Computed values

When the etch step (*O)SiF3 + CF2(g) → SiF3-CF2-*O (CF2 inserting into the Si-O back bond; once the site has reacted with 2 HF) on SiO2(101) (α-cristobalite, 4.9 F/nm²) (1.63 nm² cell) is calculated with r2SCAN+rVV10, the Δμz per cell (surface with adsorbed products − initial surface, z pointing out of the surface) is 0.08 e Å.
When the etch step (*Si)SnF3 + *Si-F → *Si + *Si + SnF4(g) (SnF4 leaving, with a neighbour's F; once the site has reacted with 2 F2; Sn in place of the reacting Si atom) on (100) silicon with a 2×1 dimer reconstruction and every dimer atom singly F-terminated (1.18 nm² cell) is calculated with r2SCAN+rVV10 (remark: may include the relief of strain in an etched pit), the change in supercell dipole along the outward surface normal, from the pre-reaction surface to the post-reaction surface free of gaseous products is 0.34 e Å.